reaction SiH₄* → SiH₃* + H* on Si-terminated MnP-type RhSi(011) (axes b < a < c) precovered with 8.8 Cl per nm², 1.58 nm² cell
functional: RPBE//rev-vdW-DF2
remark: the saddle is mainly another motion than the bond's breaking; the reactant is unbound in this method, so this means little
barrier height from the adsorbed reactant to the transition state: 1.00 eV

amorphous In-Ga mixed oxide with a molar In-to-Ga ratio of 1:2, O atom (bonded to 1 In and 2 Ga; 3.53 Å from the defect) at an O vacancy holding one H (charge +1; as H on metal; the missing O was bonded to 1 In and 2 Ga; nearest metals Ga at 1.8 Å, Ga at 1.9 Å, In at 2.1 Å, Ga at 3.0 Å and Ga at 3.3 Å)
functional: r2SCAN
remark: such values missed their lab check; a learned potential made the glass
¹⁷O quadrupole coupling C_Q (eQV_zz/h): 5.30 MHz
asymmetry η_Q of the quadrupole coupling tensor: 0.13

Ge(111) with a monolayer of H (one on each outermost Ge atom), etch step Cl2(g) → Cl (on a further Ge) + Cl (on a further Ge), with the surface's Ge-Ge and Ge-Ge parted, and Ge-H formed (the first reaction of Cl2 near the Ge-Ge back bond of (*Ge)GeCl3; once the site has reacted with 2 HCl), 1.25 nm² cell
functional: r2SCAN+rVV10
remark: its k-points omit Γ, so the gap may be too wide
energy of the highest occupied state of the initial slab, referenced to vacuum: -5.42 eV
LUMO level of the slab before the etch step (E_vac = 0): -4.38 eV

a-SiOCN (11 at.% H, Si₄₀O₄₀N₁₈C₁₀H₁₄ supercell), reaction Si-N + HBr → Si-Br + H-N of one molecule with one Si-N bond, at one 1.73 Å bond picked as typical, with the attacked Si bonded to 3 O and 1 N, and the leaving N to 3 Si at angles of 115° and 122° to the bond
functional: r2SCAN+rVV10
remark: not checked against measurements; the glass is a bond-switching model
reactant complex energy with respect to the isolated molecule and the empty glass: -0.47 eV

a shorted capacitor of wurtzite AlN (0001) between O-ended RuO2(101) electrodes, 8 cation planes thick, rutile RuO2 strained to fit the film, single domain, polarized from bottom to top, with one N moved from the film's outermost layer into the electrode at the top interface, one per 50 Å², neutral cell
functional: LDA on r2SCAN+rVV10 geometries
remark: not checked against measurements; an electrode reconstructed
E(N moved into electrode) − E(N on its original site): 6.21 eV

cubic TaC (Fm3̄m), in shear on (001) along [110], other stresses relaxed
functional: r2SCAN
volumetric strain at a shear strain of 1.4%: 0.0 %
volumetric strain at a shear strain of 3.5%: 0.0 %
volumetric strain at a shear strain of 7%: 0.1 %
volumetric strain at a shear strain of 10.5%: 0.1 %
volumetric strain at a shear strain of 14%: 0.2 %
volumetric strain at a shear strain of 17.5%: 0.4 %

monoclinic ZrO₂ (P2₁/c), germanium–oxygen complex (Ge_Zr–Oᵢ), charge +1, spin 1/2, about C1 symmetry, nucleus: Zr with 8 O at 2.05 to 2.84 Å, 2.84 Å from the atom with the most spin
functional: r2SCAN on HSE06 geometries
remark: the isotropic part lacks core polarization; in a test radical the isotropic part was over 25% off the all-electron value
anisotropic component (A∥ − A_iso)/2 of the ⁹¹Zr hyperfine tensor: 0.25 MHz

gaseous RuF6, name: ruthenium hexafluoride
functional: binary-encounter-Bethe (BEB) theory on G0W0 levels//ωB97X-D3(BJ)
remark: not checked against measurements
electron-impact ionisation rate coefficient for Maxwellian electrons at kT = 2 eV: 2.5e-17 m³/s
electron-impact ionisation rate coefficient for Maxwellian electrons at kT = 3 eV: 4.6e-16 m³/s
electron-impact ionisation rate coefficient for Maxwellian electrons at kT = 5 eV: 5.5e-15 m³/s
electron-impact ionisation rate coefficient for Maxwellian electrons at kT = 10 eV: 4.6e-14 m³/s

a-TiSi₂O₆, one CO molecule
functional: transition-state theory on PBE0-D3(BJ) on r2SCAN+rVV10 geometries
remark: not checked against measurements; a learned potential made the glass; uncertain by an order of magnitude or more; a real film may be far more permeable
decadic logarithm of the gas permeability coefficient in mol/(m s Pa), low-concentration limit, 25 °C, median of 5 model cells: -34.0
decadic logarithm of the gas permeability coefficient in mol/(m s Pa), low-concentration limit, 200 °C, median of 5 model cells: -27.3
decadic logarithm of the gas permeability coefficient in mol/(m s Pa), low-concentration limit, 400 °C, median of 5 model cells: -23.8
decadic logarithm of the gas permeability coefficient in mol/(m s Pa), low-concentration limit, 900 °C, median of 5 model cells: -20.2

orthorhombic IrSi (Pnma), P trapped at a vacancy of Si, P next to 6 Ir and 2 Si
functional: PBEsol on rescaled r2SCAN geometries
remark: not checked against measurements; the lowest interstitial has a host atom off its site, which may take a high barrier to reach; in the undisturbed crystal it would dissolve less, bind to vacancies more strongly and perhaps move faster
interstitial P–vacancy binding energy without zero-point correction (positive = attractive): 5.37 eV
E_b(P–vacancy) for interstitial P (positive = bound, incl. r²SCAN ZPE): 5.37 eV

monoclinic ZnGaInO₄ (P2/m), zinc–vacancy complex (ZnGa–VGa), with its cations ordered, net spin 3 μB at charge +1 and 2 μB at charge 0, in a metastable form at charge +1
functional: DD-r2SCAN
remark: the same atoms are lower as another defect; such values missed their lab check
effective phonon frequency ħΩ for charge state +1 in the +1/0 configuration coordinate diagram: 21 meV
E_rel (q = 0, from the q = +1 geometry): 1.38 eV
S_HR in charge state 0, from the geometry of charge state +1: 44
effective phonon frequency ħΩ for charge state 0 in the +1/0 configuration coordinate diagram: 28 meV
emission FWHM at 0 K for electron capture in charge state +1: 0.50 eV

Si₃H₈* → SiH₃SiHSiH₃* + H* on the Si-terminated tetragonal WSi₂(112) surface with 9.6 CO/nm² preadsorbed, 1.24 nm² cell
functional: harmonic transition-state theory on RPBE//rev-vdW-DF2
remark: the layer has a lower arrangement that the search missed; the surface itself rearranges; counts from the reactant's rearranged layer; the top may be too high, as its layer is in a higher form than the reactant's; the search may have missed a lower arrangement of the layer; may include a further rebuilding of the surface; the layer is metastable
log10 of the reactive sticking coefficient at 300 °C, neglecting site blocking by the layer: -29.3

α-cristobalite SiO₂(101) with single silanols (one OH per surface Si) at 4.9 per nm², reaction O-H* + Mn(MeCp)(CO)3 → O-Mn(CO)3* + MeCpH (first ligand exchange), 1.63 nm² cell
functional: HSE06-D3(BJ)//r2SCAN+rVV10
remark: not checked against measurements
pre-reaction adsorption energy, negative when bound: -0.83 eV
energy of reaction between isolated reactants and isolated products: 1.63 eV
energy change from separated reactants to products still adsorbed on the surface: 1.03 eV
product desorption energy: 0.60 eV

the gas-phase reaction Cr(CO)5(NCMe) → Cr(CO)4(NCMe) + CO, NCMe: acetonitrile
functional: ωB97M-V//PBE0-D3(BJ)
remark: this method missed its lab check
ΔG (700 K, 1 bar): 25 kJ/mol

isolated W adatom on Al(111) whose top layer contains In at a fraction of 1/4
functional: r2SCAN+rVV10
remark: the adatom is metastable, as it's lower once it enters or rearranges the surface; functionals disagree on its spin; the added element's arrangement is assumed
d(ad–Al), shortest, most stable site: 2.51 Å
vertical distance above the outermost atom of the clean surface, at the minimum-energy site: 0.55 Å
Hirshfeld spin moment (absolute value) of the adsorbed atom at its global-minimum adsorption site: 1.13 μ_B

amorphous SiO₂ on an amorphous InGaZnO₄ substrate, Ga vacancy with added 3 H (charge 0; 3.0 Å into the amorphous InGaZnO4 from the interface; nearest its centre are H at 1.3 Å, O at 1.7 Å and Ga at 1.8 Å) in a stack
functional: PBEsol on HSE06 geometries
remark: atoms' shifts narrowly missed their lab check; one small model of the interface; includes a wider rearrangement of the stack; an unsure alignment; atoms move off their sites
defect-induced O 1s core-level binding-energy shift without final-state effects, for an individual atom 3.7 Å from the defect centre: 0.03 eV
defect-induced In 3d core-level binding-energy shift without final-state effects, for an individual atom 3.8 Å from the defect centre: -0.27 eV
defect-induced Ga 2p core-level binding-energy shift without final-state effects, for an individual atom 3.8 Å from the defect centre: -0.24 eV
defect-induced O 1s core-level binding-energy shift without final-state effects, for an individual atom 4.2 Å from the defect centre: -0.57 eV
defect-induced In 3d core-level binding-energy shift without final-state effects, for an individual atom 4.5 Å from the defect centre: 0.15 eV
defect-induced O 1s core-level binding-energy shift without final-state effects, for an individual atom 4.5 Å from the defect centre: -0.16 eV